First-principles data

We ran SG4 on kesterite copper zinc tin sulphide (-1.2% uniaxial strain parallel to [110]) and found that its calculated band gap is 0.21 eV.
When RhNi5Cu4 (P4/mmm) is calculated with PET-OMat-S (machine-learned potential), the lowest optical phonon at the zone centre (negative if imaginary) is 61.88 cm⁻¹.
We ran rev-vdW-DF2 on Zr2Pt2Se7Te (P3m1, no. 156) and found that its energy of formation is -0.86 eV per atom.
When GaBN2 (P-4m2, no. 115) (-1% uniaxial strain parallel to [110]) is calculated with SCAN, the calculated band gap is 3.54 eV.
We ran DFT-PBEsol on U2Ti (P6/mmm, no. 191) and found that its lowest optical phonon at the zone centre (negative if imaginary) is 124.3 cm⁻¹.
When Ni7Li3 (C2/m, no. 12) is calculated with DFT-PBEsol, the density of states within about 0.2 eV of the Fermi level is 1.064 states/eV per atom, the spin polarisation near the Fermi level is -43.23 % and the largest spin moment on one atom is 0.485 μB.
When CrCo2Ni9 (P4/mmm) is calculated with DFT-PBEsol (remark: without LO-TO splitting), the top optical phonon is 290 cm⁻¹.
When W3MoCu2Al10 (P4/mmm) is calculated with PET-OMat-S (machine-learned potential), the elastic constant C44 is 100.9 GPa, the Poisson's ratio (Hill average) is 0.214, the longitudinal speed of sound in a polycrystal is 6.220 km/s, the transverse speed of sound in a polycrystal is 3.750 km/s and the elastic Debye temperature is 503.2 K.
When Co6HfZr2Si6 (C2/m, no. 12) (shear strain of +1.8% between the [010] and [001] directions) is calculated with CHGNet 0.3.0 (machine-learned potential), the energy relative to the unstrained cell is 0.876 meV/atom and the shear stress is 1.113 GPa.
We ran DFT-PBEsol on MgNbOsAl (F-43m) (remark: doubtful: the gap is so narrow that the bands may be inverted) and found that its hole mass (harmonic mean over directions) is 0.508 m_e.
When Au9InSn2 (P-6m2, no. 187) (biaxially strained by +3% in the (0001) plane) is calculated with TPSS, the density of states within about 0.4 eV of the Fermi level is 0.357 states/eV per atom.
When Cu2ZnSiSe2Te2 (C2, no. 5) is calculated with PBEsol+U, the hole mass (harmonic mean over directions) is 0.233 m_e.
We ran DFT-r2SCAN on HfMnCoPt (Pmmm) (remark: doubtful: it relaxed to a cell whose proportions differ from the given one's by over 8%) and found that its volume is 15.5 Å³ per atom.
We ran DFT-PBEsol on TaNb2WC4 (R3m, no. 160) (R3m ordering, 20% unlike pairs) and found that its density of states within about 0.4 eV of the Fermi level is 0.363 states/eV per atom.
When CaAl2 (R-3m, no. 166) is calculated with MN15-L, the density of states within about 0.2 eV of the Fermi level is 0.336 states/eV per atom and the mean Fermi velocity is 8.077 10⁵ m/s.
When NiRhF6 (P-31c) is calculated with GAM, the net moment is 0.38 μB per atom.